First-principles data

W substitutional at the Hf site of freestanding single-layer 1T-HfS₂
functional: DFT-HSE06
remark: r2SCAN+rVV10 and HSE06 give different structures; such sites, shapes and spins missed their lab check
W–S bond length to the nearest neighbor (q = +1): 2.27 angstrom
atomic charge of W by Bader partitioning, total charge +1: 1.92 e